Task: estimate the r²SCAN+rVV10 result for a W atom (in Cl2H2O2W; bonded to 2 O and 2 Cl, and to 2 O of the surface) of the adsorbed product of the step O-WCl3(OH)* + H2O → O-WCl2(OH)2* + HCl (earlier: WCl5 binds at O-H and loses Cl as HCl, then H2O replaces the grafted group's Cl with OH, releasing HCl) on α-cristobalite SiO₂ (101) with silanol number α_OH = 4.9 nm⁻² (single silanols) (θ = 0.61 nm⁻²) (remark: the product may have lower forms).
Answer: min. W-O bond distance 1.86 Å, max. W-O bond distance 1.93 Å, min. W-Cl bond distance 2.26 Å, max. W-Cl bond distance 2.45 Å, distance from W to the nearest surface O atom 1.87 Å and distance from W to the farthest surface O atom bonded to it 2.34 Å